DFT results

| formula | symmetry | case | method | on-site spring constant k$_{min}$ of chlorine in the most compliant direction [eV/Å²] | Cl self-force constant in the principal direction of intermediate stiffness [eV/Å²] | maximum principal value of the onsite force-constant tensor Φ$_{ii}$ of the chlorine atom [eV/Å²] |
|---|---|---|---|---|---|---|
| 4H-silicon carbide | P6$_{3}$mc | carbon-site chlorine, 4H phase, C h-site, charge state 0, spin magnetic moment 1 μ$_{B}$ | r²SCAN | 7.3 | 11.1 | 12.3 |